First-principles data

1. Li2MnScSe4 (space group P2/m, No. 10): r2SCAN magnetic polarization J 0.29 T, degree of spin polarisation at the Fermi energy 100 %
2. Ag3AmSe3 (space group R-3, No. 148): r2SCAN magnetic polarization J 0.41 T, degree of spin polarisation at the Fermi energy 100 %
3. Na2PaU2Se6 (space group C2/m, No. 12): r2SCAN+rVV10 magnetic polarization J 0.26 T
4. KNa2ThF8 (space group I-4m2, No. 119): r2SCAN magnetic polarization J 0.063 T, degree of spin polarisation at the Fermi energy -100 %
5. Ba2CuMgFe2F14 (space group C2/c, No. 15): r2SCAN+U magnetic polarization J 0.40 T
6. Ti5NiGa4 (space group P4/mmm, No. 123): r2SCAN magnetic polarization J 0.11 T, degree of spin polarisation at the Fermi energy 12 %
7. Cs2CePu2Se6 (space group C2/m, No. 12): r2SCAN+rVV10 magnetic polarization J 0.29 T
8. RbEu(SO4)2 (space group C2/c, No. 15): r2SCAN magnetic polarization J 0.41 T
9. Mg14FeSn (space group P-6m2, No. 187): r2SCAN magnetic polarization J 0.093 T, degree of spin polarisation at the Fermi energy -14 %
10. Y5Mg4Ag (space group P4/mmm, No. 123): r2SCAN magnetic polarization J 0.010 T, degree of spin polarisation at the Fermi energy -1 %
11. RbCe(SO4)2·H2O (space group P21/c, No. 14): r2SCAN+U magnetic polarization J 0.057 T
12. Ba8Ca3Nb5O24 (space group I4/mmm, No. 139): r2SCAN magnetic polarization J 0.019 T, degree of spin polarisation at the Fermi energy -80 %
13. Cr2SnV3(PO4)6 (space group P1, No. 1): r2SCAN+U magnetic polarization J 0.24 T, degree of spin polarisation at the Fermi energy 100 %
14. Mn2Se3 (space group C2/m): r2SCAN magnetic polarization J 0.86 T, degree of spin polarisation at the Fermi energy 100 %
15. Tl2GdP2S7 (space group C2/m, No. 12): r2SCAN+rVV10 magnetic polarization J 0.27 T
16. AlMo4Se8 (space group F-43m, No. 216): r2SCAN magnetic polarization J 0.043 T
17. CoPd12Au3 (space group P4/mmm, No. 123): r2SCAN magnetic polarization J 0.26 T, degree of spin polarisation at the Fermi energy -46 %
18. Na5Fe3F14 (space group P21/c, No. 14): r2SCAN+U magnetic polarization J 0.21 T [experiment: Na5Fe3F14 (chiolite type): saturation moment per atom 0.226 μB]
19. LaNi3In2 (space group P-62m, No. 189): r2SCAN magnetic polarization J 0.049 T, degree of spin polarisation at the Fermi energy -4 %
20. Sc5Si2As (space group I4/mcm, No. 140): r2SCAN magnetic polarization J 0.17 T, degree of spin polarisation at the Fermi energy 52 %
21. Cu3F8 (space group P21/c): r2SCAN magnetic polarization J 0.27 T
22. VCoB (space group Cmcm, No. 63): r2SCAN magnetic polarization J 0.70 T, degree of spin polarisation at the Fermi energy -15 %
23. V6Mn7 (space group R-3m, No. 166): r2SCAN magnetic polarization J 0.45 T, degree of spin polarisation at the Fermi energy 17 %
24. HfNbNi14 (space group P4/mmm, No. 123): r2SCAN magnetic polarization J 0.35 T, degree of spin polarisation at the Fermi energy -78 %
25. Ba2ZnSb (space group Amm2, No. 38): r2SCAN+rVV10 magnetic polarization J 0.053 T, degree of spin polarisation at the Fermi energy 18 %
26. MnFe7 (space group Im-3m, No. 229): r2SCAN magnetic polarization J 2.67 T, degree of spin polarisation at the Fermi energy -57 %
27. Ni9Pd2Pt (space group P4/mmm): r2SCAN magnetic polarization J 0.69 T, degree of spin polarisation at the Fermi energy -77 %
28. Zr2Fe3Ir (space group R-3m): r2SCAN magnetic polarization J 0.83 T, degree of spin polarisation at the Fermi energy -16 %
29. Ba2CuBr6 (space group P21/c, No. 14): r2SCAN+rVV10 magnetic polarization J 0.041 T
30. Co2AlGe (space group P4/mmm): r2SCAN magnetic polarization J 0.34 T, degree of spin polarisation at the Fermi energy 41 %
31. CoHPO4·H2O (space group R-3, No. 148): r2SCAN+U magnetic polarization J 0.12 T
32. Sc14ZrAl (space group Amm2, No. 38): r2SCAN magnetic polarization J 0.043 T, degree of spin polarisation at the Fermi energy -14 %